We ran DD-r2SCAN on a F–H defect pair (F_N–H_i) in GaN (total magnetization (μB): 0 for q = +3, 1 for q = +2) (remark: one charge is never the lowest (negative U); the pair isn't bound at some charges; one vibration describes it poorly; such values missed their lab check) and found that its Huang–Rhys factor for lattice relaxation after the charge-state change +2 → +3, evaluated in charge state +3 is 41, its effective harmonic phonon energy of the q = +3 potential energy curve in the +3/+2 configuration coordinate diagram is 29 meV, its effective harmonic phonon energy of the q = +2 potential energy curve in the +3/+2 configuration coordinate diagram is 29 meV and its PL FWHM (0 K, hole capture, initial charge +2) is 0.49 eV.
We ran HSE on a substitutional P impurity at the O site (PO) in monoclinic Ga2O3 (O site with 4 Ga ligands, mean bond length 2.01 Å, net spin moment 1 μB when the charge is +4 and 0 μB when it is +3) (remark: it has rearranged away from the named sites; one charge is never the lowest (negative U); the same atoms are lower as another defect; an unsure charge correction; one vibration describes it poorly; such values missed their lab check) and found that its Huang–Rhys factor for lattice relaxation after the charge-state change +3 → +4, evaluated in charge state +4 is 43, its effective harmonic phonon energy of the q = +4 potential energy curve in the +4/+3 configuration coordinate diagram is 26 meV, its Huang–Rhys factor for lattice relaxation after the charge-state change +4 → +3, evaluated in charge state +3 is 64, its effective harmonic phonon energy of the q = +3 potential energy curve in the +4/+3 configuration coordinate diagram is 27 meV and its emission linewidth at 0 K for electron capture by the +4 charge state is 0.41 eV.
We ran HSE on H in an interstitial position (H_i) in cuprite Cu2O (spin state with total moment 0 μB for defect charge +1 and 1 μB for defect charge 0, metastable form of the defect at charge 0) (remark: one vibration describes it poorly; such values missed their lab check) and found that its Huang–Rhys factor for lattice relaxation after the charge-state change 0 → +1, evaluated in charge state +1 is 37, its effective harmonic phonon energy of the q = +1 potential energy curve in the +1/0 configuration coordinate diagram is 15 meV, its effective harmonic phonon energy of the q = 0 potential energy curve in the +1/0 configuration coordinate diagram is 12 meV and its PL FWHM (0 K, hole capture, initial charge 0) is 0.14 eV.
We ran r²SCAN on a substitutional P impurity at the O site (PO) in ZnO (total magnetization (μB): 0 for q = +7, 1 for q = +6) (remark: it has rearranged away from the named sites; the same atoms are lower as another defect; an unsure charge correction; one vibration describes it poorly; one charge would lose its carrier to a band; from an extrapolated curve; such values missed their lab check) and found that its Huang–Rhys factor for lattice relaxation after the charge-state change +7 → +6, evaluated in charge state +6 is 41.
When Zn on Al's site next to interstitial H in wurtzite AlN (space group P63mc) (net spin 0 μB at charge 0 and 1 μB at charge -1, in a metastable form at charge 0) is calculated with r²SCAN (remark: one charge is never the lowest (negative U); one vibration describes it poorly; such values missed their lab check), the Huang–Rhys factor for lattice relaxation after the charge-state change -1 → 0, evaluated in charge state 0 is 67, the effective harmonic phonon energy of the q = 0 potential energy curve in the 0/-1 configuration coordinate diagram is 57 meV and the effective harmonic phonon energy of the q = -1 potential energy curve in the 0/-1 configuration coordinate diagram is 48 meV.
When Al on Si's site next to interstitial H in alpha-quartz SiO2 (space group P3221) (net spin 0 μB at charge 0 and 1 μB at charge -1) is calculated with HISS (remark: one charge is never the lowest (negative U); one vibration describes it poorly; such values missed their lab check), the Huang–Rhys factor for lattice relaxation after the charge-state change -1 → 0, evaluated in charge state 0 is 61, the effective harmonic phonon energy of the q = 0 potential energy curve in the 0/-1 configuration coordinate diagram is 103 meV and the effective harmonic phonon energy of the q = -1 potential energy curve in the 0/-1 configuration coordinate diagram is 36 meV.
We ran HSE on a F–H defect pair (F_O–H_i) in alpha-Al2O3 (spin state with total moment 0 μB for defect charge +2 and 1 μB for defect charge +1, metastable form of the defect at charge +2) (remark: one charge is never the lowest (negative U); the pair isn't bound at some charges; one vibration describes it poorly; from an extrapolated curve; such values missed their lab check) and found that its Huang–Rhys factor for lattice relaxation after the charge-state change +2 → +1, evaluated in charge state +1 is 61.
When a Bi–Si defect pair (Bi_Si–Si_i) in Si (spin state with total moment 1 μB for defect charge +2 and 0 μB for defect charge +1, metastable form of the defect at charge +2) is calculated with DD-r2SCAN (remark: one charge is never the lowest (negative U); the pair isn't bound at some charges; one vibration describes it poorly; such values missed their lab check), the Huang–Rhys factor for lattice relaxation after the charge-state change +1 → +2, evaluated in charge state +2 is 16, the effective harmonic phonon energy of the q = +2 potential energy curve in the +2/+1 configuration coordinate diagram is 34 meV, the Huang–Rhys factor for lattice relaxation after the charge-state change +2 → +1, evaluated in charge state +1 is 9.2 and the effective harmonic phonon energy of the q = +1 potential energy curve in the +2/+1 configuration coordinate diagram is 25 meV.